{"compound": "baddeleyite-type hafnium(IV) oxide", "system": "tin on the hafnium site, charge +1, spin 1/2, about C1 symmetry, nucleus: O with 3 Hf at 2.03 to 2.16 Å, 2.82 Å from the atom with the most spin", "method": "DD-PBE0 on HSE06 geometries", "isotropic ¹⁷O hyperfine constant A_iso [MHz]": -6.83, "oxygen-17 anisotropic hyperfine constant b, defined by A∥ = a + 2b [MHz]": -9.28, "oxygen-17 quadrupole coupling constant (QCC) [MHz]": -1.27, "Voronoi spin population of the atom [electrons]": 0.053}
{"compound": "zinc blende Si0.5Ge0.5", "space_group": "F-43m, #216", "system": "complex formed by a vacant silicon site and gallium on the silicon site, ordered compound, not a random alloy, M_tot(q = -1) = 0 μB, M_tot(q = -2) = 1 μB", "method": "DD-r2SCAN", "remark": "the same atoms are lower as another defect; the spin is unsure; the pair isn't bound at some charges; such barriers missed their lab check, and real ones can be far lower", "Marcus electron-capture barrier, q = -1 [eV]": 0.34, "activation barrier for capture of a hole at charge -2, Marcus model [eV]": 0.79}
{"compound": "polar dissociation of an isolated BHBr2 molecule to BBr2⁺ and H⁻ by electron impact", "method": "r2SCAN-D4//ωB97X-D3(BJ)", "remark": "not checked against measurements", "thermochemical threshold E_th(0 K) [eV]": 10.73}
{"compound": "3C-SiC", "space_group": "F-43m", "system": "interstitial Ru", "method": "r2SCAN with HSE06 band edges", "remark": "a lower state may be missing; a further charge may be stable", "maximum stable charge state [e]": 2, "lowest stable defect charge state [e]": 0.00}